Task: estimate the r2SCAN meta-GGA result for a Ga atom (bonded to 5 O; 3.85 Å from the defect) at an O vacancy (charge +2; the missing O was bonded to 2 In and 2 Zn; nearest metals In at 2.2 Å, In at 2.4 Å, Zn at 2.7 Å, Zn at 2.9 Å and Zn at 3.1 Å) in amorphous InGaZnO4 (cooled at 270 K/ps) (remark: such values missed their lab check; a learned potential made the glass).
Answer: gallium-71 quadrupolar coupling C_Q 14.6 MHz and quadrupolar asymmetry parameter η_Q 0.65